## (331)-oriented cubic Pb₂Lu₂O₇ surface in Fd3̄m, cubic
r2SCAN results
remark: may be polar
surface energy per unit area: 1.03 J m⁻²